Computed values

Within HSE06, Au2CuIr6Ta3 (space group Immm) is found to have a ΔE_f of -0.46 eV atom⁻¹. PtPdScY (space group Amm2) was studied in PBEsol, where its K_0 equals 109 GPa. Within HSE06, GaYTe2 (space group Amm2) is found to have a V/N of 26.5 Å^3/atom. RbCd4P2As (space group R-3m) was studied in r²SCAN (remark: without LO-TO splitting), where its highest phonon wavenumber at q = 0 (without LO–TO splitting) equals 271 cm^-1.